Calculated properties

Calculations on a Zn atom (neighbours O at 1.95, 1.96 and 2.03 Å; H at 1.63 Å; nearest metal Ga at 2.90 Å; 1.63 Å from the defect) at an O vacancy holding one H (charge -1; as H on metal; the missing O was bonded to 1 In and 2 Zn; nearest metals Zn at 1.8 Å, Zn at 2.0 Å, In at 2.1 Å, In at 3.3 Å and Ga at 3.4 Å) in In-Ga-Zn oxide (amorphous, 3:1:2 metal atomic ratio) with HSE06 on r2SCAN geometries (remark: such values missed their lab check; a learned potential made the glass; it may ionize in a larger cell; metals trap two of the electrons, and in HSE06 such forms are almost never as stable as charge +1) yield a ⁶⁷Zn quadrupole coupling constant (C_Q) of 9.6 MHz and an EFG tensor asymmetry of 0.53.
With DFT-PBEsol, we obtain for diffusion of the Ti self-interstitial along the Σ3 (111)[1-10] symmetric tilt grain boundary in rock-salt TiN (remark: not checked against measurements) an E_seg relative to the same defect in bulk TiN (negative = bound) of -1.64 eV.
Calculations on a vacancy of O in cubic Sc2O3 (space group Ia-3) (net spin 1 μB at charge +1 and 0 μB at charge 0) with DFT-r2SCAN (remark: such values missed their lab check) yield a reorganisation energy λ for q = +1, starting at the q = 0 equilibrium geometry of 0.80 eV, a Huang–Rhys factor S for relaxation in charge state +1 from the geometry of charge state 0 of 14, an effective phonon energy ħΩ in charge state +1, along the +1/0 configuration coordinate of 47 meV, a reorganisation energy λ for q = 0, starting at the q = +1 equilibrium geometry of 0.75 eV, a Huang–Rhys factor S for relaxation in charge state 0 from the geometry of charge state +1 of 13 and an effective phonon energy ħΩ in charge state 0, along the +1/0 configuration coordinate of 45 meV.
With DFT-r2SCAN, we obtain for carbon incorporated on the oxygen sublattice (CO) in tetragonal rutile tin dioxide (charge -1, C2v symmetry, local vibrational mode: the only one, mainly a stretch of Sn-C) (remark: its lab check passed, but had no case like this) a vibrational frequency in the harmonic approximation of 908 cm^-1 and a harmonic wavenumber ν̃ with the defect's carbon-12 atom replaced by carbon-13 of 876 cm^-1.
With RPBE on r2SCAN geometries, we obtain for vacancy-mediated antimony diffusion in Ni2Al3 (space group P-3m1, trigonal) (starting from Sb_Ni + V_Ni, lowest-energy pair with Sb moved to the Al site) (remark: not checked against measurements; may not be converged with the cell's size; the host rearranges differently round the pair and the lone vacancy) a binding energy of the solute–vacancy pair (positive values mean binding) of 1.43 eV.
With HISS, we obtain for interstitial carbon near the 4H-SiC(0001)/Al2O3 interface (1.7 Å into the 4H-SiC from interface 2, the C face, (000-1), of 4H-SiC against Al2O3, bonded to 2 C at charge +2, bonded to 2 C + 1 Si at charge -2, Fermi level at the VBM of 4H-SiC, against graphite) (remark: one site in one model; includes a wider rearrangement of the stack; the defect moves or rebonds away from this site; not converged with the cell's size; not checked against measurements) an E_form(q = +2) of -0.11 eV, an E_form(q = +1) of 1.49 eV, an E_form(q = 0) of 2.55 eV, an E_form(q = -1) of 4.43 eV and an E_form(q = -2) of 7.59 eV.
With DFT-r2SCAN, we obtain for an O atom (bonded to 4 In; 3.11 Å from the defect) at an O vacancy (charge +2; the missing O was bonded to 4 In; nearest metals In at 2.2 Å, In at 2.5 Å, In at 2.5 Å, In at 2.6 Å and In at 3.1 Å) in In-Ga-Zn oxide (amorphous, 4:1:1 metal atomic ratio) (remark: such values missed their lab check; a learned potential made the glass) a ¹⁷O quadrupolar coupling constant C_Q of 2.55 MHz and an EFG tensor asymmetry of 0.67.
With ωB97M-V/C-PCM//B3LYP-D4, we obtain for Ge–Ge oxidation by H2SO5(aq) in the Ge(GeH3)(OH)2-GeH3 cluster model of Ge (3 extra waters included explicitly, relative to the preassociated etchant at 1 M, multistep oxidation path) (remark: this method missed its lab check; the change with temperature is unreliable; probably too high, as this functional overestimates saddles with a long O-O bond; ωB97M-V's barriers for Ge and SiGe are far above those from measured etch rates) a log10 of the Eyring rate constant per bond (s⁻¹) at 80 °C and 1 M preassociated etchant of -4.7 and a log10 of the Eyring rate constant per bond (s⁻¹) at 130 °C and 1 M preassociated etchant of -3.7.
Calculations on an O vacancy with extra NH, near the a-Al2O3/a-InGaZnO4 interface (at a depth of 0.2 Å in amorphous InGaZnO4 from interface 1) with TASK (remark: one site in one model; the glass itself may hold the carrier; the passivant doesn't stay bonded at the defect; includes a wider rearrangement of the stack; an unsure charge correction; the same calculation in HSE06 missed its lab check) yield a +6/+5 CTL referenced to the VBM of amorphous InGaZnO4 of 0.52 eV.
With LAK on r2SCAN geometries, we obtain for a Zn atom (bonded to 4 O; to 3 O without the defect; 3.96 Å from the defect) at an O vacancy holding two H (charge +2; as one H on metal and a hydroxyl; the missing O was bonded to 3 Ga; nearest metals Ga at 1.6 Å, Ga at 2.6 Å, Ga at 3.0 Å, Ga at 3.3 Å and Ga at 3.3 Å) in gallium zinc oxide (amorphous, 5 Ga per 1 Zn) (remark: such values missed their lab check; a learned potential made the glass) a ⁶⁷Zn quadrupole coupling constant (C_Q) of -13.1 MHz.
Calculations on GaAs (F-43m) with a substitutional phosphorus concentration of 1.4×10²¹ cm⁻³ (6.25% of the arsenic sublattice) (periodic charge-neutral doping, pristine r2SCAN lattice constants, SOC not included) with DFT-r2SCAN (remark: not checked against measurements) yield an energy of the L valley above the CBM (undoped) of 0.411 eV and a shift of the L-point conduction band valley relative to EC after doping of -0.009 eV.
With rev-vdW-DF2, we obtain for the band of the symmetric C-H stretch of CH3 bonded to Pt (3 modes per cell) at the reacting site after the step Pt(MeCp)Me3 → C9H15Pt* + H* (Pt(MeCp)Me3 dissociates at a C-H bond of the ring's methyl) on Ru(0001) surface with a (2×2) overlayer of O in hcp hollows at 0.25 ML coverage (simulation cell of 1.0 nm²) (remark: the product may have lower forms) a ⟨d⟩ of the stretching bonds of 1.101 Å.